Calculated properties

Q: What does r2SCAN+rVV10 give for GeH3BCl5PSn in P21/m, #11 (pressurized to 1 GPa) (remark: doubtful)?
A: The hole mass (harmonic mean over directions) is 2.254 m_e.

When Fe (bcc α) is measured, the saturation moment per atom is 2.2 μB.
Q: What does hybrid DFT (HSE06) give for Fe in Fm-3m, #225 (ferromagnetic alignment)?
A: The magnetic moment is 2.78 μB/atom.

Q: What does DFT (PBEsol) give for Cd5SSeTe3 in R3m, #160 (ordered, space group R3m, 29% unlike pairs)?
A: The volume is 31.0 Å³/atom.

Q: What does SCAN give for Na2PtC6N6 in P-31m, #162 (biaxial ε_∥ = +1.5%, (0001) plane) (remark: doubtful)?
A: The hole mass (harmonic mean over directions) is 3.861 m_e.

Q: What does DFT (r2SCAN) give for La4PSbAs2 in Cmmm (-1.5% biaxial strain in the (001) plane)?
A: The density of states within about 0.2 eV of the Fermi level is 0.058 states/eV per atom, the energy relative to the unstrained cell is 5.879 meV/atom and the mean in-plane stress, positive in tension is -2.055 GPa.

Task: estimate the DFT (r2SCAN) result for HfZrTi2C2N2 in C2/m, #12.
Answer: lattice constant a 20.66 Å, lattice constant b 3.163 Å, lattice constant c 5.474 Å, density 7.783 g/cm³, mean distance to the nearest neighbour 2.182 Å and β of the conventional cell 95.05 °

Task: estimate the DFT (PBEsol) result for Hf2InTe4 in P2/m.
Answer: volume 31.8 Å³/atom

Q: What does DFT (r2SCAN) give for C2H6Cd in P21/c, #14?
A: The electron effective mass is 0.76 m_e.